Calculated properties

r2SCAN with HSE06 band edges predicts that a substitutional ruthenium impurity at the germanium site in ordered Ge<sub>0.25</sub>Si<sub>0.75</sub> in P-4m2 (ordered alloy, under the most favorable growth conditions for the defect, Δμ_Ru = -1.7 eV and Δμ_Ge = 0 eV relative to the elemental phases) (remark: not checked against measurements) has a formation energy with Fermi level at valence band top (charge 0) of 2.53 eV, a formation energy with Fermi level at valence band top (charge -1) of 3.61 eV, a formation energy with Fermi level at valence band top (charge -2) of 5.00 eV and a formation energy with Fermi level in mid gap of 2.53 eV. r2SCAN+rVV10 with HSE06 band edges gives a substitutional phosphorus impurity at the indium site in ordered In<sub>0.75</sub>Al<sub>0.25</sub>As in P-43m (ordered alloy, under the most favorable growth conditions for the defect, Δμ_P = -0.24 eV and Δμ_In = -0.72 eV relative to the elemental phases) (remark: not checked against measurements) a formation energy with Fermi level at valence band top (charge +2) of 0.70 eV, a formation energy with Fermi level at valence band top (charge +1) of 1.28 eV, a formation energy with Fermi level at valence band top (charge 0) of 2.15 eV, a formation energy with Fermi level at valence band top (charge -1) of 3.61 eV and a formation energy with Fermi level in mid gap of 1.74 eV. r2SCAN with HSE06 band edges gives vanadium on a lattice site in Si (under the most favourable growth conditions for the dopant, Δμ_V = -1.39 eV and Δμ_Si = 0 eV relative to the elemental phases) (remark: not converged with the cell's size; not checked against measurements) a formation energy with Fermi level at valence band top (charge 0) of 3.92 eV. r2SCAN with HSE06 band edges predicts that tungsten in an interstitial position in tetragonal PbTiO<sub>3</sub> (optimal growth conditions for doping, W at -1.73 eV on a chemical-potential scale where the pure element is 0) (remark: a lower state may be missing; an unsure finite-size correction; not checked against measurements) has a formation energy with Fermi level at valence band top (charge +4) of -2.14 eV. HSE06 predicts that zinc in an interstitial position in wurtzite BeO (chemical potentials referenced to the elemental phases) (remark: a lower state may be missing; not checked against measurements) has a formation energy with Fermi level at valence band top (charge -2) of 27.38 eV, a formation energy with Fermi level at valence band top (charge -3) of 36.04 eV and a formation energy with Fermi level at valence band top (charge -4) of 44.89 eV. r2SCAN with HSE06 band edges predicts that a substitutional germanium impurity at the tantalum site in ferroelectric LiTaO<sub>3</sub> in R3c (under the most favourable growth conditions for the dopant, Δμ_Ge = -3.27 eV and Δμ_Ta = -8.33 eV relative to the elemental phases) (remark: not checked against measurements) has a formation energy with Fermi level at valence band top (charge +3) of -1.03 eV, a formation energy with Fermi level at valence band top (charge +2) of 0.11 eV, a formation energy with Fermi level at valence band top (charge +1) of 1.37 eV, a formation energy with Fermi level at valence band top (charge 0) of 2.40 eV, a formation energy with Fermi level at valence band top (charge -1) of 3.49 eV and a formation energy with Fermi level at valence band top (charge -3) of 13.62 eV. r2SCAN with HSE06 band edges gives Y on Al's site in alpha-Al2O3 in R-3c (in the growth that favours it most, with chemical potentials relative to the elements of -1.83 eV for Y and -0.02 eV for Al) (remark: not checked against measurements) a formation energy with Fermi level at valence band top (charge 0) of 2.95 eV, a formation energy with Fermi level at valence band top (charge -1) of 11.46 eV, a formation energy with Fermi level at valence band top (charge -2) of 19.67 eV and a formation energy with Fermi level in mid gap of 2.95 eV. r2SCAN+rVV10 with HSE06 band edges predicts that a substitutional lanthanum impurity at the tungsten site in 2H-WSe<sub>2</sub> in P6<sub>3</sub>/mmc (under the most favourable growth conditions for the dopant, Δμ_La = -5.51 eV and Δμ_W = -1.24 eV relative to the elemental phases) (remark: not converged with the cell's size; not checked against measurements) has a formation energy with Fermi level at valence band top (charge 0) of 5.22 eV and a formation energy with Fermi level at valence band top (charge -2) of 6.55 eV. r2SCAN with HSE06 band edges gives a substitutional copper impurity at the titanium site in rhombohedral BaTiO<sub>3</sub> (under the most favourable growth conditions for the dopant, Δμ_Cu = -0.47 eV and Δμ_Ti = -8.9 eV relative to the elemental phases) (remark: not checked against measurements) a formation energy with Fermi level at valence band top (charge -1) of 2.75 eV, a formation energy with Fermi level at valence band top (charge -2) of 4.35 eV, a formation energy with Fermi level at valence band top (charge -3) of 7.16 eV and a formation energy with Fermi level in mid gap of 0.39 eV. r2SCAN with HSE06 band edges gives interstitial Cr in alpha-Ga2O3 in R-3c (in the growth that favours it most, with chemical potentials relative to the elements of -1.13 eV for Cr) (remark: a lower state may be missing; an unsure finite-size correction; not checked against measurements) a formation energy with Fermi level at valence band top (charge +6) of -8.58 eV, a formation energy with Fermi level at valence band top (charge +5) of -8.32 eV, a formation energy with Fermi level at valence band top (charge +4) of -7.92 eV, a formation energy with Fermi level at valence band top (charge +3) of -7.04 eV and a formation energy with Fermi level in mid gap of -0.08 eV. HSE06 predicts that tungsten in an interstitial position in HfSiO<sub>4</sub> in I4<sub>1</sub>/amd (chemical potentials referenced to the elemental phases) (remark: a lower state may be missing; a hybrid suits this metal reservoir poorly; not checked against measurements) has a formation energy with Fermi level at valence band top (charge 0) of 9.80 eV, a formation energy with Fermi level at valence band top (charge -1) of 15.16 eV, a formation energy with Fermi level at valence band top (charge -2) of 20.68 eV and a formation energy with Fermi level at valence band top (charge -4) of 33.06 eV. r2SCAN with HSE06 band edges gives Se on N's site in Si2ON2 in Cmc21 (in the growth that favours it most, with chemical potentials relative to the elements of -0.77 eV for Se and -2.3 eV for N) (remark: not converged with the cell's size; an unsure finite-size correction; not checked against measurements) a formation energy with Fermi level at valence band top (charge -3) of 20.39 eV and a formation energy with Fermi level at valence band top (charge -4) of 27.90 eV. HSE06 predicts that a substitutional tantalum impurity at the aluminum site in ordered Sc<sub>0.125</sub>Al<sub>0.875</sub>N in Cm (ordered-alloy cell, site 2a, N coordination number 4, mean distance to these N atoms 1.91 Å, with elemental reference states as the atomic chemical potentials) (remark: a hybrid suits this metal reservoir poorly; not checked against measurements) has a formation energy with Fermi level at valence band top (charge -2) of 13.66 eV. r2SCAN with HSE06 band edges predicts that gold in an interstitial position in CuAu-ordered Ga<sub>0.5</sub>Al<sub>0.5</sub>As (alloy with ordered site occupancies, growth conditions best suited to forming the defect, μ_Au − μ_Au(elemental) = 0 eV) (remark: a lower state may be missing; the defect may not keep this charge in a larger cell; an unsure finite-size correction; not checked against measurements) has a formation energy with Fermi level at valence band top (charge +3) of 2.37 eV. HSE06 predicts that fluorine in an interstitial position in monoclinic HfO<sub>2</sub> (chemical potentials referenced to the elemental phases) (remark: a lower state may be missing; the guest may have taken a host atom's site; not checked against measurements) has a formation energy with Fermi level at valence band top (charge +1) of -1.96 eV. HSE06 predicts that a substitutional nitrogen impurity at the oxygen site in ZnInGaO<sub>4</sub> in R3m (substitutional 3a site bonded to 3 Ga, mean bond length at the site 1.91 Å, atoms exchanged with the pure elemental phases) (remark: not converged with the cell's size; not checked against measurements) has a formation energy with Fermi level at valence band top (charge +1) of 4.25 eV. r2SCAN+rVV10 with HSE06 band edges predicts that a substitutional carbon impurity at the zinc site in ZnTe (under the most favourable growth conditions for the dopant, Δμ_C = 0 eV and Δμ_Zn = -1.07 eV relative to the elemental phases) (remark: not checked against measurements) has a formation energy with Fermi level at valence band top (charge +2) of 4.12 eV, a formation energy with Fermi level at valence band top (charge +1) of 4.23 eV, a formation energy with Fermi level at valence band top (charge 0) of 4.76 eV, a formation energy with Fermi level at valence band top (charge -1) of 6.53 eV, a formation energy with Fermi level at valence band top (charge -2) of 8.11 eV and a formation energy with Fermi level in mid gap of 4.76 eV. r2SCAN+rVV10 with HSE06 band edges predicts that interstitial N in zinc-blende GaSb in F-43m (in the growth that favours it most, with chemical potentials relative to the elements of -1.03 eV for N) (remark: an unsure finite-size correction; a lower state may be missing; not checked against measurements) has a formation energy with Fermi level at valence band top (charge -1) of 4.00 eV, a formation energy with Fermi level at valence band top (charge -3) of 6.49 eV and a formation energy with Fermi level in mid gap of 3.56 eV. r2SCAN+rVV10 with HSE06 band edges gives carbon in an interstitial position in hexagonal BN (optimal growth conditions for doping, C at 0 eV on a chemical-potential scale where the pure element is 0) (remark: a lower state may be missing; an unsure finite-size correction; not checked against measurements) a formation energy with Fermi level at valence band top (charge +2) of 3.96 eV. r2SCAN with HSE06 band edges predicts that Ga on Ca's site in CaF2 in Fm-3m (in the growth that favours it most, with chemical potentials relative to the elements of 0 eV for Ga and -4.95 eV for Ca) (remark: not checked against measurements) has a formation energy with Fermi level at valence band top (charge +1) of -4.11 eV, a formation energy with Fermi level at valence band top (charge 0) of 1.98 eV, a formation energy with Fermi level at valence band top (charge -1) of 7.38 eV, a formation energy with Fermi level at valence band top (charge -2) of 16.88 eV and a formation energy with Fermi level in mid gap of 0.61 eV. r2SCAN with HSE06 band edges gives C on Ce's site in ceria (CeO2) in Fm-3m (in the growth that favours it most, with chemical potentials relative to the elements of -1.97 eV for C and -8.97 eV for Ce) (remark: not checked against measurements) a formation energy with Fermi level at valence band top (charge +4) of -1.35 eV, a formation energy with Fermi level at valence band top (charge +3) of 0.42 eV, a formation energy with Fermi level at valence band top (charge +2) of 0.92 eV, a formation energy with Fermi level at valence band top (charge +1) of 2.00 eV, a formation energy with Fermi level at valence band top (charge 0) of 2.85 eV and a formation energy with Fermi level at valence band top (charge -2) of 10.91 eV. r2SCAN+rVV10 with HSE06 band edges predicts that a substitutional rhodium impurity at the indium site in InP (under the most favourable growth conditions for the dopant, Δμ_Rh = -1.11 eV and Δμ_In = -0.14 eV relative to the elemental phases) (remark: not checked against measurements) has a formation energy with Fermi level at valence band top (charge +2) of 1.97 eV, a formation energy with Fermi level at valence band top (charge +1) of 2.17 eV, a formation energy with Fermi level at valence band top (charge 0) of 2.83 eV, a formation energy with Fermi level at valence band top (charge -1) of 3.77 eV, a formation energy with Fermi level at valence band top (charge -2) of 5.27 eV and a formation energy with Fermi level at valence band top (charge -3) of 7.38 eV. HSE06 predicts that tungsten in an interstitial position in ordered In<sub>0.125</sub>Al<sub>0.875</sub>N in Cm (ordered alloy, chemical potentials referenced to the elemental phases) (remark: a lower state may be missing; an unsure finite-size correction; a hybrid suits this metal reservoir poorly; not checked against measurements) has a formation energy with Fermi level at valence band top (charge +6) of 0.30 eV. HSE06 gives a substitutional barium impurity at the carbon site in 4H-SiC in P6<sub>3</sub>mc (Wyckoff position 2b, coordinated by 4 Si at an average distance of 1.88 Å, chemical potentials referenced to the elemental phases (Δμ<sub>i</sub> = 0)) (remark: not checked against measurements) a formation energy with Fermi level at valence band top (charge 0) of 13.34 eV, a formation energy with Fermi level at valence band top (charge -1) of 15.67 eV and a formation energy with Fermi level at valence band top (charge -2) of 18.28 eV.